DFT results

Calculations on a single Co adatom on Cu(111) with Pb in a quarter of its top layer with r2SCAN+rVV10 (remark: the added element's arrangement is assumed) yield a nearest-neighbor Cu distance at the saddle point of the minimum-barrier hop of 2.25 angstrom, a height h at the TS of the most favorable hop, above the top atom of the clean surface of 1.02 angstrom, a Bader partial charge at the lowest-barrier hop's transition state of 0.21 e and a magnitude of the Hirshfeld atomic spin population N↑ − N↓ of the adatom at the easiest hop's saddle point of 2.07 μ_B.